First-principles data

crystal; space group; system; theory; work function [eV]
orthorhombic BiIn₂Te(001); Cmcm, #63; 9.2 Å thick layer; DFT-PBEsol; 4.3